{"formula": "tetragonal Hf3Se2", "sg": "I4/mmm, #139", "case": "two-dimensional crystal, 3 layers thick", "xc": "optB88-vdW", "density of states within about 0.2 eV of the Fermi energy [states/eV per atom]": 0.324}
{"formula": "ZrAu2Al", "sg": "Fm-3m", "xc": "optPBE-vdW", "remark": "doubtful", "density of states within about 0.2 eV of the Fermi energy [states/eV per atom]": 0.350}
{"formula": "orthorhombic NiHf2C(001)", "sg": "Cmcm, #63", "case": "10.1 Å thick film", "xc": "r²SCAN", "density of states within about 0.2 eV of the Fermi energy [states/eV per atom]": 0.523}
{"formula": "cubic NiMn2Cr(110)", "sg": "Fm-3m, #225", "case": "8.0 Å thick film", "xc": "r²SCAN", "density of states within about 0.2 eV of the Fermi energy [states/eV per atom]": 0.766, "spin polarization near the Fermi level [%]": 10.74, "maximum local spin moment [μ_B]": 4.111}
{"formula": "Ti2GeN", "sg": "R-3m", "case": "(11-20) surface, 9.0 Å film", "xc": "HSE06", "density of states within about 0.2 eV of the Fermi energy [states/eV per atom]": 0.466}
{"formula": "orthorhombic InZr4Sc", "sg": "Cmmm, #65", "xc": "PBEsol", "density of states within about 0.2 eV of the Fermi energy [states/eV per atom]": 1.161, "shear modulus (VRH average) [GPa]": 32.51, "modulus of elasticity (Hill average) [GPa]": 86.83, "Poisson's ratio (Hill)": 0.336, "longitudinal wave speed c_L in a polycrystal [km s⁻¹]": 4.462, "transverse acoustic velocity v_T in polycrystalline form [km s⁻¹]": 2.220}
{"formula": "GaSn2Sb", "sg": "I-42d", "case": "(110) surface, 4.5 Å film", "xc": "r²SCAN", "density of states within about 0.2 eV of the Fermi energy [states/eV per atom]": 0.358}
{"formula": "orthorhombic NiNbTe5", "sg": "Cmcm, #63", "case": "two-dimensional crystal, layer number N = 1", "xc": "rev-vdW-DF2", "density of states within about 0.2 eV of the Fermi energy [states/eV per atom]": 0.325}
{"formula": "cubic SnCuPdSc", "sg": "F-43m, #216", "xc": "r²SCAN", "density of states within about 0.2 eV of the Fermi energy [states/eV per atom]": 0.340, "avg. Fermi velocity v_F [10⁵ m/s]": 5.668}
{"formula": "monoclinic ZnAg8Au2(001)", "sg": "C2/m, #12", "case": "12.3 Å thick film", "xc": "PBEsol", "density of states within about 0.2 eV of the Fermi energy [states/eV per atom]": 0.276}
{"formula": "monoclinic Sn4Zn2Sr3(110)", "sg": "C2/m, #12", "case": "8.7 Å thick film", "xc": "PBEsol", "density of states within about 0.2 eV of the Fermi energy [states/eV per atom]": 0.511}
{"formula": "Y3Pt2AgIn3", "sg": "P-62m", "case": "(10-10) surface, 20.0 Å film", "xc": "HSE06", "remark": "doubtful", "density of states within about 0.2 eV of the Fermi energy [states/eV per atom]": 0.429}
{"formula": "Nb3Au", "sg": "P4/mmm", "case": "(110) surface, 7.1 Å film", "xc": "r²SCAN", "density of states within about 0.2 eV of the Fermi energy [states/eV per atom]": 0.884}
{"formula": "Ti3AlO", "sg": "Cmcm", "xc": "HSEsol", "density of states within about 0.2 eV of the Fermi energy [states/eV per atom]": 0.395}
{"formula": "tetragonal Ni5Fe4(100)", "sg": "I4/mmm, #139", "case": "11.3 Å thick film", "xc": "HSE06", "density of states within about 0.2 eV of the Fermi energy [states/eV per atom]": 0.186, "spin polarization near the Fermi level [%]": 3.26, "maximum local spin moment [μ_B]": 3.340}
{"formula": "tetragonal Al5ZnCo4(110)", "sg": "P4/mmm, #123", "case": "4.0 Å thick film", "xc": "BEEF-vdW", "density of states within about 0.2 eV of the Fermi energy [states/eV per atom]": 0.961}
{"formula": "cubic AlZnAuSc(110)", "sg": "F-43m, #216", "case": "11.4 Å thick film", "xc": "r2SCAN+D3(BJ)-ATM+SOC", "density of states within about 0.2 eV of the Fermi energy [states/eV per atom]": 0.363}
{"formula": "Ag3Cu", "case": "(0001) film, about 9 Å thick, with Zn for the outermost Ag", "xc": "TM", "density of states within about 0.2 eV of the Fermi energy [states/eV per atom]": 0.390}
{"formula": "tetragonal Sn6Ru4Sc(001)", "sg": "I-42m, #121", "case": "4.9 Å thick film", "xc": "r2SCAN+D3(BJ)", "remark": "doubtful", "density of states within about 0.2 eV of the Fermi energy [states/eV per atom]": 0.914}
{"formula": "AgAu5", "case": "(10-10)-oriented film, ~9 Å thick ({11-20} of the parent hexagonal lattice), outermost Au replaced by Ni", "xc": "HSE06", "density of states within about 0.2 eV of the Fermi energy [states/eV per atom]": 0.210, "spin polarization near the Fermi level [%]": -12.19, "maximum local spin moment [μ_B]": 0.996}
{"formula": "Ba2Ag", "case": "(100) film, about 12 Å thick", "xc": "TM", "density of states within about 0.2 eV of the Fermi energy [states/eV per atom]": 1.002}
{"formula": "orthorhombic In2PdSc(001)", "sg": "Cmcm, #63", "case": "3.6 Å thick film", "xc": "PBEsol", "density of states within about 0.2 eV of the Fermi energy [states/eV per atom]": 1.440}
{"formula": "tetragonal Zn4AgBa5", "sg": "P4/mmm, #123", "xc": "PBEsol", "density of states within about 0.2 eV of the Fermi energy [states/eV per atom]": 0.843}
{"formula": "rhombohedral Al2Y4La(10-11)", "sg": "R-3m, #166", "case": "4.5 Å thick film", "xc": "PBEsol", "density of states within about 0.2 eV of the Fermi energy [states/eV per atom]": 1.485}